petzite (Ag₃AuTe₂)
functional: r2SCAN
effective mass of electrons: 0.30 m0

C₂₄H₂₄CuN₆O₁₄S₂ [#2]
functional: r2SCAN+rVV10
NN H–O separation: 0.97 Å
NN N–H separation: 1.02 Å
NN H–C separation: 1.08 Å
NN C–O separation: 1.23 Å
NN N–C separation: 1.29 Å
first-neighbor distance r(C–C): 1.39 Å